First-principles data

Formula	Symmetry	Functional	Remark	Result	observed
monoclinic Mo$_6$Nb$_5$Si$_4$V	C2	r²SCAN	-	crystal density 8.219 g/cm3; mean NN distance 2.533 Å; length of lattice vector a 12.11 Å; cell parameter along the b axis 7.016 Å; unit cell dimension c 7.024 Å; angle β between the conventional lattice vectors a and c 125.4 degrees	-
tetragonal Cu$_2$Fe$_4$Sc$_5$Zr	I4/mmm	r²SCAN	-	crystal density 5.853 g/cm3; mean NN distance 2.700 Å; length of lattice vector a 4.449 Å; unit cell dimension c 19.11 Å; average distance between Sc and its 13 nearest neighbours 2.886 Å; average distance between Zr and its 13 nearest neighbours 2.871 Å	-
cubic MoSe$_2$	Pa$\bar{3}$	r²SCAN	-	crystal density 6.746 g/cm3; mean NN distance 2.603 Å; length of lattice vector a 6.300 Å; average distance between Mo and its 6 nearest neighbours 2.603 Å	MoSe2 (2H, P63/mmc): density = 6.98 g/cm³
orthorhombic KNaO	Cmmm	HSE06	-	crystal density 2.074 g/cm3; mean NN distance 2.386 Å; average distance between K and its 3 nearest neighbours 2.633 Å; average distance between Na and its 3 nearest neighbours 2.333 Å	-
Ta4V2MnCo5	Amm2	r²SCAN	-	crystal density 12.29 g/cm3; mean NN distance 2.494 Å; length of lattice vector a 7.701 Å; cell parameter along the b axis 4.891 Å; unit cell dimension c 8.433 Å; average distance between Mn and its 12 nearest neighbours 2.637 Å	-
orthorhombic IrRhSn	Pnma	r²SCAN	-	crystal density 14.44 g/cm3; mean NN distance 2.675 Å; length of lattice vector a 5.605 Å; cell parameter along the b axis 4.170 Å; unit cell dimension c 8.147 Å; average distance between Rh and its 13 nearest neighbours 2.879 Å	-
triclinic ordered YAl$_{0.75}$Ga$_{0.25}$O$_3$	P$\bar{1}$	HSE06	-	crystal density 5.603 g/cm3; mean NN distance 1.973 Å; length of lattice vector a 5.187 Å; cell parameter along the b axis 5.386 Å; unit cell dimension c 7.408 Å; average distance between Ga and its 6 nearest neighbours 1.974 Å	-
La2Pd4Zn3Hg	C222	r²SCAN	-	crystal density 9.069 g/cm3; mean NN distance 2.678 Å; length of lattice vector a 5.833 Å; cell parameter along the b axis 11.83 Å; unit cell dimension c 5.840 Å; average distance between Zn and its 8 nearest neighbours 2.754 Å	-
orthorhombic Co$_3$Ir$_5$Rh	Imm2	PBEsol	doubtful	crystal density 17.89 g/cm3; mean NN distance 2.579 Å; length of lattice vector a 3.721 Å; cell parameter along the b axis 7.912 Å; unit cell dimension c 7.821 Å; average distance between Co and its 12 nearest neighbours 2.615 Å	-
monoclinic C$_4$HfTa$_2$W	P2/m	r²SCAN	-	crystal density 14.33 g/cm3; mean NN distance 2.220 Å; length of lattice vector a 5.483 Å; cell parameter along the b axis 3.164 Å; unit cell dimension c 10.48 Å; angle β between the conventional lattice vectors a and c 100.1 degrees	-
tetragonal Mo$_5$N$_6$Ti	I4/mmm	r²SCAN	-	crystal density 7.378 g/cm3; mean NN distance 2.046 Å; length of lattice vector a 5.806 Å; unit cell dimension c 8.167 Å; average distance between Mo and its 4 nearest neighbours 2.047 Å; average distance between Ti and its 4 nearest neighbours 2.062 Å	-
monoclinic AlGaSe$_3$	Cc	HSE06	-	crystal density 3.927 g/cm3; mean NN distance 2.376 Å; length of lattice vector a 10.06 Å; cell parameter along the b axis 10.05 Å; unit cell dimension c 7.491 Å; angle β between the conventional lattice vectors a and c 131.9 degrees	-